Simulation summary

Within r²SCAN+rVV10, Ca-doped rock-salt BaO (1 Ca replacing Ba in 16 formula units) (stress-free, space group R3m) (remark: not checked against measurements) is found to have a mean Ba–X distance (X = bonded atom) of 2.747 Å, a length of the shortest bond to any barium atom of 2.700 Å, a Ba effective coordination number of 5.9, a largest Ba displacement magnitude u_max from ideal positions of 0.08 Å, a mean Ca–X distance (X = bonded atom) of 2.531 Å and a length of the shortest bond to any calcium atom of 2.440 Å.
Sn-substituted perovskite BaZrO3 (4 Sn on Zr sites per 8 formula units) (one quasi-random cell, stress-free, space group P42/mmc) was studied in r²SCAN+rVV10 (remark: not checked against measurements), where its mean Ba–X distance (X = bonded atom) equals 2.940 Å, its length of the shortest bond to any barium atom equals 2.918 Å, its Ba effective coordination number equals 12.0, its largest Ba displacement magnitude u_max from ideal positions equals 0.02 Å, its mean Zr–X distance (X = bonded atom) equals 2.088 Å and its length of the shortest bond to any zirconium atom equals 2.074 Å.